| formula | method | remark | conduction band offset ΔE$_c$ (positive if lower in KNbO$_3$) [eV] |
|---|---|---|---|
| KNbO$_3$/LaSc$_{0.75}$Al$_{0.25}$O$_3$ heterostructure, (001) orientation, at the in-plane lattice constant of KTaO$_3$ | a dielectric-dependent hybrid + SOC | this method failed a lab check: barrier for electrons | 3.28 |